Calculated properties

Q: What does r²SCAN give for orthorhombic TlTiO(PO4) (thallium titanyl phosphate) (#33)?
A: The G is 53.1 GPa, the elastic modulus is 133 GPa, the Poisson coefficient is 0.25, the theoretical density is 5.42 g cm⁻³, the bulk modulus (K) is 89.6 GPa and the universal anisotropy is 0.06.
In experiments on TlTiO(PO4) (Pna21), the density is 5.41 g/cm³ (single crystal).

Task: estimate the r²SCAN result for tetragonal CuZrAs2 (#139).
Answer: volume-normalised absorption cross-section of a small spherical particle in water over 400–700 nm 14 μm²/μm³ and volume-normalised absorption cross-section of a small spherical particle in water over 700–1350 nm 4.7 μm²/μm³